LiTiCoSn (F-43m) / r²SCAN + SOC / valence spin splitting: 0.00 meV / conduction spin splitting: 5 meV / conduction spin splitting coefficient α: 0.07 eV Å
CaMg5Cl12 (C2/m) / r²SCAN + SOC / valence spin splitting: 0.00 meV / valence spin splitting coefficient α: 0.00 eV Å / conduction spin splitting: 0.00 meV / conduction spin splitting coefficient α: 0.00 eV Å
K2SeI2Br4 (I4/m) / r²SCAN + SOC / valence spin splitting: 0.00 meV / valence spin splitting coefficient α: 0.00 eV Å / conduction spin splitting: 0.00 meV / conduction spin splitting coefficient α: 0.00 eV Å
Cs2UF8 (Imm2) / r²SCAN + SOC / valence spin splitting: 0.00 meV / conduction spin splitting: 8 meV
Cu3InTiS4 (P21/m) / r²SCAN + SOC / valence spin splitting: 0.00 meV / valence spin splitting coefficient α: 0.00 eV Å / conduction spin splitting: 0.00 meV / conduction spin splitting coefficient α: 0.00 eV Å
BaSrSiSe4 (P21/m) / r²SCAN + SOC / valence spin splitting: 0.00 meV / valence spin splitting coefficient α: 0.00 eV Å / conduction spin splitting: 0.00 meV / conduction spin splitting coefficient α: 0.00 eV Å
C4H14Br2N2O (C2/c) / r²SCAN + SOC / valence spin splitting: 0.00 meV / valence spin splitting coefficient α: 0.00 eV Å / conduction spin splitting: 0.00 meV / conduction spin splitting coefficient α: 0.00 eV Å
HgInSeBr (P3m1) / r²SCAN + SOC / valence spin splitting: 45 meV / conduction spin splitting: 7 meV / conduction spin splitting coefficient α: 0.34 eV Å
SrMg2F6 (P-31m) / r²SCAN + SOC / valence spin splitting: 0.00 meV / valence spin splitting coefficient α: 0.00 eV Å / conduction spin splitting: 0.00 meV / conduction spin splitting coefficient α: 0.00 eV Å
ZnGaAlTe2Se2 (C2) / r²SCAN + SOC / valence spin splitting: 0.00 meV / valence spin splitting coefficient α: 0.19 eV Å / conduction spin splitting: 0.00 meV / conduction spin splitting coefficient α: 0.20 eV Å
NaHg2F5 (Cmcm) / r²SCAN + SOC / valence spin splitting: 0.00 meV / valence spin splitting coefficient α: 0.00 eV Å / conduction spin splitting: 0.00 meV / conduction spin splitting coefficient α: 0.00 eV Å
SrNbO2N (I4cm) / r²SCAN + SOC / valence spin splitting: 30 meV / conduction spin splitting: 0.00 meV
CuAuSe4 (P21/m) / r²SCAN + SOC / valence spin splitting: 0.00 meV / valence spin splitting coefficient α: 0.00 eV Å / conduction spin splitting: 0.00 meV / conduction spin splitting coefficient α: 0.00 eV Å
SrZnAsF (P4/nmm) / r²SCAN + SOC / valence spin splitting: 0.00 meV / valence spin splitting coefficient α: 0.00 eV Å / conduction spin splitting: 0.00 meV / conduction spin splitting coefficient α: 0.00 eV Å
orthorhombic Ca2Ge / r²SCAN + SOC / valence spin splitting: 0.00 meV / valence spin splitting coefficient α: 0.00 eV Å / conduction spin splitting: 0.00 meV / conduction spin splitting coefficient α: 0.00 eV Å
SrPa2N4 (Cmcm) / r²SCAN + SOC / valence spin splitting: 0.00 meV / valence spin splitting coefficient α: 0.00 eV Å / conduction spin splitting: 0.00 meV / conduction spin splitting coefficient α: 0.00 eV Å
NaZnO (C2/m) / r²SCAN + SOC / valence spin splitting: 0.00 meV / valence spin splitting coefficient α: 0.00 eV Å / conduction spin splitting: 0.00 meV / conduction spin splitting coefficient α: 0.00 eV Å
Li2CeMgSe4 (P2/m) / r²SCAN + SOC / valence spin splitting: 0.00 meV / valence spin splitting coefficient α: 0.00 eV Å / conduction spin splitting: 0.00 meV / conduction spin splitting coefficient α: 0.00 eV Å
ZrTeSe4 (P2/m) / r²SCAN + SOC / valence spin splitting: 0.00 meV / valence spin splitting coefficient α: 0.00 eV Å / conduction spin splitting: 0.00 meV / conduction spin splitting coefficient α: 0.00 eV Å
Be2V2O7 (C2/c) / r²SCAN + SOC / valence spin splitting: 0.00 meV / valence spin splitting coefficient α: 0.00 eV Å / conduction spin splitting: 0.00 meV / conduction spin splitting coefficient α: 0.00 eV Å
ordered GeTe0.75Se0.25 (P2/c) / r²SCAN + SOC / valence spin splitting: 0.00 meV / valence spin splitting coefficient α: 0.00 eV Å / conduction spin splitting: 0.00 meV / conduction spin splitting coefficient α: 0.00 eV Å
GeTe2 (I-42d) / r²SCAN + SOC / valence spin splitting: 42 meV / valence spin splitting coefficient α: 0.64 eV Å / conduction spin splitting: 17 meV
In3AlO6 (R-3) / r²SCAN + SOC / valence spin splitting: 0.00 meV / valence spin splitting coefficient α: 0.00 eV Å / conduction spin splitting: 0.00 meV / conduction spin splitting coefficient α: 0.00 eV Å
PaPdGeH (P3m1) / r²SCAN + SOC / valence spin splitting: 32 meV / valence spin splitting coefficient α: 0.23 eV Å / conduction spin splitting: 110 meV
CaSeO4·2H2O (C2/c) / r²SCAN + SOC / valence spin splitting: 0.00 meV / valence spin splitting coefficient α: 0.00 eV Å / conduction spin splitting: 0.00 meV / conduction spin splitting coefficient α: 0.00 eV Å
Sr2PN3 (Cmce) / r²SCAN + SOC / valence spin splitting: 0.00 meV / valence spin splitting coefficient α: 0.00 eV Å / conduction spin splitting: 0.00 meV / conduction spin splitting coefficient α: 0.00 eV Å
Tl2Pb(SeO4)2 (R-3m) / r²SCAN + SOC / valence spin splitting: 0.00 meV / valence spin splitting coefficient α: 0.00 eV Å / conduction spin splitting: 0.00 meV / conduction spin splitting coefficient α: 0.00 eV Å
LaAs3O9 (C2221) / r²SCAN + SOC / valence spin splitting: 0.00 meV / conduction spin splitting: 0.00 meV
Na2PbSnF6 (R3) / r²SCAN + SOC / valence spin splitting: 1 meV / conduction spin splitting: 60 meV / conduction spin splitting coefficient α: 0.45 eV Å
BaSr2TeO6 (P21/c) / r²SCAN + SOC / valence spin splitting: 0.00 meV / valence spin splitting coefficient α: 0.00 eV Å / conduction spin splitting: 0.00 meV / conduction spin splitting coefficient α: 0.00 eV Å
HfP2S6 (R3) / r²SCAN + SOC / valence spin splitting: 10 meV / conduction spin splitting: 110 meV
C10H15N5O4 (P21) / r²SCAN + SOC / valence spin splitting: 0.00 meV / conduction spin splitting: 0.00 meV